| Crystal | Space group | Case | Method | Remark | γ_surf [J m⁻²] | experiment |
|---|---|---|---|---|---|---|
| BaMg3 | Fm-3m | (110) surface, 16.5 Å film | N12-SX | doubtful: it includes the strain energy of another functional's geometry | 0.64 | - |
| (010) NbPtGe surface | #11 | thickness t = 5.8 Å | DFT (PBEsol) | - | 2.14 | - |
| (001) Cu₃ZnAl₂ surface | #74 | thickness t = 18.8 Å | HSE06 hybrid DFT | doubtful: it includes the strain energy of another functional's geometry | 0.97 | - |
| (110) Pd₅Ag₄Zn surface | #123 | thickness t = 8.0 Å | PET-OMAD-S (machine-learned potential) | - | 1.42 | - |
| (11-20) In₄P₂AsSb surface | #156 | thickness t = 4.3 Å | DFT (PBEsol) | - | 0.41 | - |
| (100) Mo₂RuNi surface | #139 | thickness t = 3.8 Å | HSE06 hybrid DFT | doubtful: it includes the strain energy of another functional's geometry | 2.89 | - |
| (110) Ac₂Cu₂O₅ surface | #12 | thickness t = 7.8 Å | MACE-MPA-0 (machine-learned potential) | - | 0.84 | - |
| (110) Zr₄FeCu₃ surface | #123 | thickness t = 6.8 Å | HSE06 hybrid DFT | doubtful: it includes the strain energy of another functional's geometry | 1.73 | - |
| (10-11) hcp Al surface | - | thickness t = 10.9 Å | HSEsol | doubtful: it includes the strain energy of another functional's geometry | 1.02 | Al (Fm-3m): mean surface energy = 1.14 J/m² (in ultra high vacuum or helium) |
| MgCd2Zn2S5 | Imm2 | (100) surface, 7.9 Å film | HSE06 hybrid DFT | - | 0.45 | - |
| (100) Rh₃Pt surface | #139 | thickness t = 9.5 Å | BEEF-vdW | doubtful: it includes the strain energy of another functional's geometry | 2.24 | - |
| (010) HfIrAl₂ surface | #63 | thickness t = 4.8 Å | r2SCAN+SOC | doubtful: it includes the strain energy of another functional's geometry | 2.05 | - |
| (100) TaCo₄Al₃ surface | #139 | thickness t = 4.1 Å | PET-OMat-S (machine-learned potential) | - | 1.99 | - |
| (11-20) CrNbCN surface | #160 | thickness t = 6.1 Å | DFT (PBEsol) | - | 2.64 | - |
| (10-10) Zr₃Ru₂NiGa₃ surface | #189 | thickness t = 6.1 Å | DFT (PBEsol) | - | 2.20 | - |
| (110) Ti₂TaFe surface | #123 | thickness t = 12.6 Å | DFT (PBEsol) | - | 2.35 | - |
| (10-11) CaSn₂Bi₂ surface | #166 | thickness t = 11.6 Å | r2SCAN+D3(BJ) | doubtful: it includes the strain energy of another functional's geometry | 0.87 | - |
| (10-10) MgScCu₂ surface | #194 | thickness t = 11.4 Å | DFT (PBEsol) | - | 1.74 | - |
| SrLa4Se5 | I4/mmm | (110) surface, 6.0 Å film | PET-OMat-S (machine-learned potential) | - | 0.42 | - |
| Rh5Pd | P4/mmm | (110) surface, 5.7 Å film | optPBE-vdW | doubtful: it includes the strain energy of another functional's geometry | 2.28 | - |
| (101) Zr₄NiBi₂ surface | #140 | thickness t = 4.6 Å | r2SCAN+rVV10 | doubtful: it includes the strain energy of another functional's geometry | 1.45 | - |
| Mg4Zr5 | I4/mmm | (100) surface, 18.8 Å film | HSE12s | doubtful: it includes the strain energy of another functional's geometry | 1.55 | - |
| (110) TiAuCuIn surface | #216 | thickness t = 4.5 Å | DFT (PBEsol) | - | 1.21 | - |
| IrPTe | P213 | (001) surface, 6.0 Å film | SG4 | doubtful: it includes the strain energy of another functional's geometry | 1.26 | - |
| (10-10) Zr₃Co₂PtAl₃ surface | #189 | thickness t = 12.0 Å | DFT (PBEsol) | - | 2.30 | - |
| (10-10) Mg₂Ni₃In surface | #194 | thickness t = 8.8 Å | MACE-MPA-0 (machine-learned potential) | - | 1.34 | - |
| (10-10) ZrNiGe surface | #186 | thickness t = 7.1 Å | DFT (PBEsol) | - | 2.43 | - |
| (110) ScZrRuAg surface | #99 | thickness t = 9.0 Å | DFT-LDA | doubtful: it includes the strain energy of another functional's geometry | 1.65 | - |
| Na2SrO2 | P-3m1 | (11-20) surface, 5.6 Å film | TM | doubtful: it includes the strain energy of another functional's geometry | 1.04 | - |
| (11-20) BaPdP surface | #194 | thickness t = 8.3 Å | r2SCAN meta-GGA | - | 0.89 | - |
| K2PbSn2Se4 | C2/m | (010) surface, 4.2 Å film | r2SCAN meta-GGA | - | 0.23 | - |
| (10-10) Mg₂RhSi surface | #194 | thickness t = 10.8 Å | DFT (PBEsol) | - | 1.75 | - |